| Compound | Symmetry | Functional | Result |
|---|---|---|---|
| monoclinic NaAsTe2 | #5 | r2SCAN+rVV10 | electron effective mass along b 0.17 m0; conduction-band effective mass at 11° from the c axis 0.27 m0; electron effective mass m* along a direction tilted 11° from the reciprocal axis a* 1.7 m0 |
| monoclinic Rb2NpBr4Cl2 | #12 | r2SCAN+rVV10 | electron effective mass along b 3.1 m0; electron m* (∥ a) 8.2 m0 |
| monoclinic Cs2PmTbO4 | #10 | r2SCAN | effective electron mass at 10° to the a direction 0.38 m0; electron effective mass along b 0.56 m0; m_e* at 10° from the ab-plane normal 0.77 m0 |
| orthorhombic BaPdThSe3 | #63 | r2SCAN+rVV10 | electron m* (∥ a) 0.86 m0; electron mass parallel to the c-axis 1.6 m0; electron effective mass along b 4.5 m0 |
| triclinic (HBr)(Br2) | #2 | r2SCAN+rVV10 | electron m* at 2° relative to [1−10] 0.15 m0; electron m* at 20° relative to [110] 7.1 m0; m_e* at 12° from the ab-plane normal 21 m0 |
| monoclinic Ag3IrF6 | #14 | r2SCAN | electron effective mass along b 0.48 m0; electron effective mass m* parallel to the reciprocal axis a* 0.52 m0; electron mass parallel to the c-axis 0.56 m0 |
| monoclinic Ba2TbAg5S6 | #12 | r2SCAN | electron effective mass along b 0.34 m0; electron m* at 16° relative to [10−1] 0.57 m0; m_e* at 21° from the ab-plane normal 1.7 m0 |
| monoclinic Zn2Si2SbAs3 | #5 | r2SCAN | electron effective mass along b 0.16 m0; conduction-band effective mass at 22° from the c axis 0.16 m0; electron effective mass m* along a direction tilted 22° from the reciprocal axis a* 0.21 m0 |
| AgSnO(PO4) | C2/c | r2SCAN | electron effective mass along b 0.37 m0; conduction-band effective mass at 2° from the c axis 0.39 m0; electron effective mass m* along a direction tilted 2° from the reciprocal axis a* 0.47 m0 |
| rhombohedral CsErS2 | #166 | r2SCAN+rVV10 | in-plane (ab) electron effective mass 0.43 m0; electron mass parallel to the c-axis 0.55 m0 |
| monoclinic Cu(NH3)2Br | #15 | r2SCAN+rVV10 | electron effective mass m* along a direction tilted 6° from the reciprocal axis a* 0.59 m0; effective mass of electrons in the plane perpendicular to that direction 0.48 m0 |
| monoclinic LaAgGeTe3 | #11 | r2SCAN+rVV10 | electron effective mass along b 0.41 m0; electron effective mass m* along a direction tilted 16° from the reciprocal axis a* 0.50 m0; conduction-band effective mass at 16° from the c axis 0.69 m0 |
| Ag2Cd(CO3)2 | R-3 | r2SCAN | in-plane (ab) electron effective mass 0.46 m0; electron mass parallel to the c-axis 1.2 m0 |
| monoclinic Cr2V4O13 | #14 | r2SCAN+U | m_e* at 6° from the ab-plane normal 9.5 m0; electron effective mass along b 27 m0; effective electron mass at 6° to the a direction 28 m0 |
| orthorhombic K2CuNbS4 | #70 | r2SCAN+rVV10 | electron m* (∥ a) 1.1 m0; electron effective mass along b 1.6 m0; electron mass parallel to the c-axis 15 m0 |
| Li2Fe3VO8 | R-3m | r2SCAN+U | in-plane (ab) electron effective mass 11 m0; electron mass parallel to the c-axis 5.3 m0 |
| tetragonal KLiZn2O3 | #136 | r2SCAN | in-plane (ab) electron effective mass 0.38 m0; electron mass parallel to the c-axis 0.34 m0 |
| orthorhombic SrAg2GeS4 | #23 | r2SCAN | electron m* (∥ a) 0.20 m0; electron effective mass along b 0.28 m0; electron mass parallel to the c-axis 0.45 m0 |
| ferroelectric LiTaO3 | - | r2SCAN | in-plane (ab) electron effective mass 2.0 m0; electron mass parallel to the c-axis 0.87 m0 |
| orthorhombic GeO2 | #46 | r2SCAN | electron m* (∥ a) 0.46 m0; electron mass parallel to the c-axis 0.52 m0; electron effective mass along b 0.60 m0 |
| orthorhombic FeSeO4 | #62 | r2SCAN+U | electron m* (∥ a) 0.45 m0; electron mass parallel to the c-axis 0.54 m0; electron effective mass along b 0.58 m0 |
| monoclinic Li3InH6 | #14 | r2SCAN | conduction-band effective mass at 7° from the c axis 0.26 m0; electron effective mass along b 2.2 m0; electron effective mass m* along a direction tilted 7° from the reciprocal axis a* 2.5 m0 |
| K3Li2NbF9 | P-3m1 | r2SCAN | in-plane (ab) electron effective mass 26 m0 |
| MnPd2O6 | Pnnm | r2SCAN | electron m* (∥ a) 0.51 m0; electron effective mass along b 0.67 m0; electron mass parallel to the c-axis 1.4 m0 |
| triclinic BaCu(SO4)2 | #2 | r2SCAN | effective electron mass at 16° to the a direction 29 m0 |
| monoclinic Ba4BiAsCl2 | #10 | r2SCAN+rVV10 | electron m* (∥ a) 0.43 m0; electron effective mass along b 0.49 m0; effective electron mass along c* 0.50 m0 |
| tetragonal MgFeRhO4 | #91 | r2SCAN+U | electron mass parallel to the c-axis 19 m0 |
| tetragonal Tl2BaSnTe4 | #121 | r2SCAN+rVV10 | in-plane (ab) electron effective mass 0.71 m0; electron mass parallel to the c-axis 0.76 m0 |
| hexagonal LiRaAs | #194 | r2SCAN+rVV10 | in-plane (ab) electron effective mass 0.36 m0; electron mass parallel to the c-axis 0.097 m0 |
| CaAl2Te4 | Cccm | r2SCAN+rVV10 | electron m* (∥ a) 0.28 m0; electron mass parallel to the c-axis 0.34 m0; electron effective mass along b 0.35 m0 |
| rhombohedral CsLiB2Cl8 | #148 | r2SCAN+rVV10 | in-plane (ab) electron effective mass 1.4 m0; electron mass parallel to the c-axis 9.5 m0 |
| tetragonal Ac2MgN2Br2 | #139 | r2SCAN+rVV10 | in-plane (ab) electron effective mass 1.2 m0; electron mass parallel to the c-axis 0.23 m0 |